amorphous Ta2O5 with 4.7 OH per nm², reaction O-H* + TaCl5 → O-TaCl4* + HCl (first ligand exchange), 1.27 nm² cell by r2SCAN+rVV10 (remark: one patch of a glass that a learned potential made; other bonds change too) => r(Ta-O), bond formed, in the product geometry 1.77 angstrom
hydroxylated monoclinic HfO₂(1̄11) with 2.3 terminal and 2.3 bridging OH/nm², reaction O-H* + Ta(NtBu)(NEt2)3 → O-Ta(NtBu)(NEt2)2* + HNEt2 (first ligand exchange), 1.31 nm² slab cell by r2SCAN+rVV10 => r(Ta-O), bond formed, in the product geometry 2.01 angstrom
a-InGaZnO₄ surface, OH coverage 6.9 nm⁻², reaction O-H* + Ta(NtBu)(NEt2)3 → O-Ta(NtBu)(NEt2)2* + HNEt2 (first ligand exchange), 1.16 nm² slab cell by r2SCAN+rVV10 (remark: one patch of a glass that a learned potential made) => r(Ta-O), bond formed, in the product geometry 1.90 angstrom